Simulation summary

| Crystal | Space group | System | Method | Remark | Result |
|---|---|---|---|---|---|
| Cu3Be8Al | R3m | (0001)-oriented surface, slab: large | r2SCAN | - | adsorption energy of Cl by r2SCAN -1.90 eV; adsorption energy of OH by r2SCAN -2.29 eV; adsorption energy of Cl less that of OH by r2SCAN 0.39 eV |
| Ni12Ge4BTe7 | R3m | (0001)-oriented surface, slab: large | r2SCAN | - | adsorption energy of Cl by r2SCAN -1.43 eV; adsorption energy of OH by r2SCAN -1.79 eV; adsorption energy of Cl less that of OH by r2SCAN 0.37 eV |
| Mg5Rh4Hg2 | I4/mmm | (001)-oriented surface | r2SCAN | - | adsorption energy of Cl by r2SCAN -0.49 eV |
| ScNbC2 | I41/amd | slab: large | r2SCAN | −0.54 eV on another face | adsorption energy of Cl by r2SCAN -1.14 eV |